Ni3AlO6 in P-3m1
functional: r2SCANh
remark: the magnetic order is undecided
largest local moment: 1.67 Bohr magnetons
magnetisation μ0M: 0.30 T
min(E_non-FM) − EFM: -8 meV per magnetic atom